r2SCAN predicts that CsZr3N4 (space group R-3m) has a formation energy of -1.5 eV per atom.
HSE06 predicts that orthorhombic Ca₂ZnGeO₅ (space group #62) has a calculated least direct gap of 3.58 eV.
r2SCAN gives xenotime-type ScAsO₄ a shear modulus of 77 GPa and a Young's modulus of 199 GPa.
a search for surface states (r2SCAN) predicts that trigonal BeHfN₂ (space group #156) has a calculated part of the gap that surface states fill of 0.13 eV, a calculated reach of filled surface states into the gap of 0.00 eV and a calculated reach of empty surface states into the gap of 0.13 eV.
r2SCAN predicts that HfAs2O7 (space group P212121) has a volume of 16 Å³ per atom.
r2SCAN+U gives tetragonal Co₂TeO₆ (space group #136) (element: O) an energy of a vacancy of O in a face of -0.01 eV.
r2SCAN gives monoclinic Cs₂W₂O₇ (space group #14) a formation energy of -2.4 eV per atom.
r2SCAN+rVV10 gives SO2 (space group Aea2) a density of 2.09 g/cm³, an energy above competing phases of -32 meV/atom and a cohesive energy of 3.99 eV/atom. When SO2 (phase not stated) is measured, the density is 1.928 g/cm³ (82 K).